DFT results

bare Cu(111), H2 adsorbed on a full inhibitor layer of butyl(dimethylamino)dimethylsilane (bound by SiMe2(nBu)(NMe2) → SiC8H20N* + ½ H2; 1.3 per nm²), 1.48 nm² cell, gas at 10 Pa
functional: transition-state theory on optB88-vdW//r2SCAN+rVV10
remark: r2SCAN+rVV10 missed its lab check on layers' densities and losses
log10(θ) at adsorption-desorption equilibrium for the intact molecule, 250 °C, reactions ignored: -7.2

amorphous HfO2 surface bearing 6.7 OH groups per nm², trichloro(cyclopentadienyl)hafnium adsorbed on a full inhibitor layer of acetylacetone (enol) (bound by Hacac + OH* → C5H7O2* + H2O; 3.3 per nm²), less one molecule per cell,, 1.19 nm² of surface per supercell
functional: r2SCAN+rVV10
remark: not checked against measurements; one patch of a glass that a learned potential made
molecular adsorption energy, E(surface + molecule) − E(surface) − E(molecule): -0.50 eV